Calculated properties

Crystal; Space group; System; Functional; Remark; Result
Hf₂NiGd₄O₁₂; P1; -; r2SCAN; -; formation energy from the elements -3.2 eV per atom
CuPtCa₂As₂; P6̄m2; -; HSE06; -; net magnetic moment μ 0.0 μB/atom
Cu₃Ni; Pm3̄m; (111) facet; RPBE; on (111), nearest to Ni; "dissociation barrier of adsorbed H₂S (RPBE) 0.20 eV; transition-state energy E_TS for dissociative adsorption of H₂S with the RPBE functional -0.13 eV; RPBE dissociative adsorption energy of H₂S (adjacent fragments) -0.88 eV"
Ta19Nb4Pb2; I4/m; -; r2SCAN; -; "elastic shear modulus 53 GPa; modulus of elasticity in tension 146 GPa"
Hf₄PtN₃; P6₃/mmc; non-spin-polarized; r2SCAN; -; "density ρ 14.69 g/cm³; crystal binding energy relative to isolated atoms 7.30 eV per atom; density of states at the Fermi level 0.456 per eV per atom"
Cu₃Pt₅Li; Pmmm; (031) facet; r2SCAN; -; surface energy σ 1.5 J/m²
BiYBa₂O₆; R3̄; -; PBEsol; -; formation energy from the elements -2.5 eV per atom
Sc4C2SBr; R-3m; -; r2SCAN; -; B_0 106 GPa
Al₂Zn₂Te₅; C2; -; a search for surface states (r²SCAN+rVV10); may differ on a face or cut of like energy; surface band gap (semilocal DFT) 2.09 eV
AlN; P4₂/mnm; -; r2SCAN; -; net magnetic moment μ 0.0 μB/atom
Sr6Ca3Sn7Se16; Pm-3n; -; r²SCAN+rVV10; -; formation energy from the elements -1.5 eV per atom
ferberite (WFeO₄); P2/c; -; r²SCAN+U; -; "η_OER 1.24 V; ΔG_O* − ΔG_OH* 2.47 eV; OH adsorption free energy 0.79 eV; absolute deviation of the OH* → O* reaction free energy from 1.6 eV 0.87 eV"
Sc₂CaO₄; Pnma; -; r²SCAN+U ΔSCF, scaled to measurement; -; estimated lowest 4f→5d absorption energy of Ce³⁺ 2.67 eV
Hf₂CuN₃; R3̄m; (0001) facet; r2SCAN; may be polar; surface energy σ 1.8 J/m²
Ho6Ni13Ga3; R-3m; -; r2SCAN; "4f moments left out; the magnetic order is undecided"; "maximum local magnetic moment 0.35 μB; volume magnetization μ_0M 0.00 T; abs((N_↑ − N_↓)/(N_↑ + N_↓)) at E_F 0.00 %; energy by which FM order is favored over the best competing order -3 meV per magnetic atom"
SnGa₂ZnN₄; Pmn2₁; (110) facet; r²SCAN+rVV10; -; ionization potential (IP) 6.0 eV
GaAg₃Pt₃; P6̄m2; -; r2SCAN; -; "density ρ 13.73 g/cm³; signed distance to the hull of all other phases (positive above) 31 meV per atom; crystal binding energy relative to isolated atoms 4.31 eV per atom; density of states at the Fermi level 0.41 per eV per atom"
ZrNbN2; P4/nmm; (110) surface; r2SCAN; -; work function Φ 2.5 eV
In₂AgRbO₄; P6₃/mmc; -; HSE06; -; "calculated smallest valence-to-conduction band separation at the same k-point 3.11 eV; calculated E_gap with SO coupling 2.17 eV"
Sr2CuAsTe; P63/mmc; neutral Cu vacancy, Cu-rich; r2SCAN; -; ΔE_f 0.0 eV
BiLi₇S₂; P4₁2₁2; -; HSE06 with spin-orbit coupling; -; calculated E_g 2.3 eV
Sr₄Te₃Cl₂; P3̄m1; -; G0W0 with spin-orbit coupling; -; calculated E_g 3.5 eV
CoSbSe; Pbca; -; r²SCAN+rVV10; -; net magnetic moment μ 0.0 μB/atom
HfRbO₃; Pm3̄m; -; r2SCAN; -; net magnetic moment μ 0.2 μB/atom